DD-PBE0 on HSE06 geometries gives a substitutional Pt dopant neighboring a substitutional Zn dopant in diamond cubic silicon (No. 227) (charge -1, spin 1/2, about Cs symmetry, nucleus: Si with 4 Si at 2.35 to 2.36 Å, 5.9 Å from the atom with the most spin, mean of 2 alike) (remark: sensitive to the k-mesh; the isotropic part lacks core polarization) a ²⁹Si a_iso of -24.4 MHz and an axial component b of the ²⁹Si hyperfine tensor (A∥ = a + 2b) of -3.47 MHz.
DD-PBE0 on HSE06 geometries gives a substitutional S impurity at the C site neighboring a vacant Si site in 4H-silicon carbide (4H polytype, charge -1, spin 1/2, on the hexagonal site of C and the quasi-cubic site of Si, about C1 symmetry, nucleus: Si with 4 C at 1.84 to 1.91 Å, 1.84 Å from the atom with the most spin) (remark: the isotropic part lacks core polarization) a ²⁹Si a_iso of 30.6 MHz and an axial component b of the ²⁹Si hyperfine tensor (A∥ = a + 2b) of 0.51 MHz.
HSE06 gives the Rh interstitial in β-silicon nitride (No. 176) (charge 0, spin 1/2, about C1 symmetry, nucleus: Si with 4 N at 1.73 to 1.75 Å, 3.18 Å from the atom with the most spin) (remark: the isotropic part lacks core polarization) a ²⁹Si a_iso of 2.01 MHz and an axial component b of the ²⁹Si hyperfine tensor (A∥ = a + 2b) of -0.42 MHz.